Calculated properties

alpha-Al2O3 [R-3c], Si on Al's site next to interstitial H, charge +1, spin 1/2, about C1 symmetry, nucleus: Al with 6 O at 1.87 to 2.00 Å and 1 H at 1.91 Å, 1.91 Å from the atom with the most spin
functional: hybrid DFT (HSE06)
remark: this charge is never the stable one; the isotropic part lacks core polarization
a$_{iso}$(²⁷Al): -26.6 MHz
²⁷Al dipolar hyperfine coupling b (A$_∥$ = a$_{iso}$ + 2b): 3.53 MHz